DFT results

Crystal; System; Method; Remark; Minimum bond distance r_min(Si–Si) [Å]; Largest bond length d(Si–Si) [Å]; d_min(Si–Ti) [Å]; Longest Si–Ti bond length [Å]; Silicon–carbon bond distance to the adsorbate [Å]
bare C54-TiSi2(001); "surface Si atom (bonded to 2 Si and 4 Ti, and to C of the adsorbate; 0.1 Å above the adsorbate-free surface's top heavy atom) beside intact adsorbed CF3, coverage 0.64 per nm²"; r2SCAN+rVV10; "the thin slab distorts; the surface is metastable, as it has a lower form"; 2.49; 2.56; 2.60; 2.95; 1.98